Simulation summary

Compound  Space group  Case  Functional  Remark  Result  measured
alpha-tin(111) surface  -  film thickness: 7.6 Å, termination: H  optB88-vdW  -  electronic density of states near the Fermi level (within about 0.2 eV) 0.043 states/eV per atom; surface energy referenced to the bulk and molecular H2 0.434 J m-2  -
ordered Ge0.25Si0.75(11-20) surface  P3m1  film thickness: 5.8 Å, termination: H  PBE  -  calculated energy gap 2.17 eV  -
PbCdSnSe3  Cm  -  PBEsol  -  formation enthalpy -0.47 eV per atom  -
Al2InP3(100) surface  I-4m2  5.9 Å thick  HSE06@PBE  -  calculated direct gap Eg,dir 1.359 eV  -
Fe2Pt3Ni  P2/m  -  PBE  -  lattice parameter along the a axis 4.617 Å; unit-cell parameter b 2.726 Å; cell length c 6.594 Å; theoretical density 15.13 g/cc; average nearest-neighbor distance 2.666 Å; lattice parameter β (conventional cell) 91.85 °  -
GeSiSn  P3m1  Sn_Si⁰ defect (next to 4 Sn), 24 atoms per supercell, pure elements as reference  MACE-MPA-0 (machine-learned potential)  -  E_f 0.12 eV  -
theta-alumina  -  -  PBE+D3(BJ)  doubtful: it includes the strain energy of another functional's geometry  formation enthalpy -3.00 eV per atom  Al2O3 (corundum, R-3c): formation enthalpy -1675.7 kJ/mol (single crystal, 298.15 K, combustion calorimetry)
C2SiW  P3m1  -  LDA  -  electronic density of states near the Fermi level (within about 0.4 eV) 0.349 states/eV per atom  -
TiO2  P6422  -  r²SCAN  -  lattice parameter along the a axis 5.710 Å; cell length c 6.274 Å  -
AlAsB2P2(11-20) surface  P3m1  7.0 Å thick  HSE06  -  calculated energy gap 1.51 eV  -
BaMg2Sb2  P-3m1  -  PBE  -  formation enthalpy -0.77 eV per atom  -
WZrSi2  -  (010) film, about 10 Å thick (on the ordered crystal's own axes), with Ta for the outermost Zr  revPBE  -  electron work function 3.72 eV  -
magnesium metasilicate (MgSiO3)  C2/m  (100) surface plane, 5.2 Å thick  rigid-ion Morse (force field)  -  E_surf 1.17 J m-2  -
ordered CuCl0.5Br0.5  P213  Br_Cl⁰ defect, 32 atoms per supercell, pure elements as reference  LDA  -  E_f 0.21 eV  -
3R-molybdenum disulfide  -  2D form, thickness of 2 layers  r²SCAN  doubtful  CBM effective mass 0.47 m_0  -
Nb  Im-3m  (001) surface, 13.2 Å film  PBE  -  electron work function 3.58 eV  work function 4.02 eV (bcc, single crystal, (001) face)
AsB2Cs2O16P3Zn2  P1  -  LDA  -  enthalpy of mixing ΔH_mix from the P-1 end members CsZnBP2O8 and CsZnBAs2O8 2.192 meV/atom  -
HgZrS3  R-3c  (11-20) surface, 13.2 Å film  WC  doubtful: it includes the strain energy of another functional's geometry  E_surf 0.57 J m-2  -
AsLiSe2  C2/m  -  PBEsol  -  formation enthalpy -0.55 eV per atom  -
MoSSe  Cm  sheet, 1 layer  HSE06@PBE  -  conduction band minimum below the vacuum level 3.54 eV  -
cadmium germanium nitride (CdGeN2)  P3m1  (11-20) surface plane, 9.8 Å thick  PW91  -  conduction band minimum below the vacuum level 4.72 eV  -
Al5As6Ga  P3m1  -  revPBE  -  calculated max. energy gap near EF 1.424 eV; calculated energy gap between occupied and unoccupied states 1.424 eV  -
Pb2SeS  P4/mmm  -  r²SCAN  -  atomic volume 27.9 Å^3/atom  -
CdI2-type iron(II) bromide  -  2D form, 1 layer thick  LDA  -  electronic density of states near the Fermi level (within about 0.2 eV) 1.256 states/eV per atom; spin polarization ratio near the Fermi energy -100 %; largest on-site spin moment 3.329 μB  -